Simulation summary

Ca4PdIn (C2/c), (1 0 0)-oriented surface, 8.5 Å film by DFT-r2SCAN → ⟨dNN⟩ 3.063 Å, z_max − z_min of the slab's atomic positions 7.252 Å, minimum interatomic distance 2.855 Å
BaCuMnSe3 (Cmcm) by DFT-HSE06 → maximum local spin moment 4.310 μ_B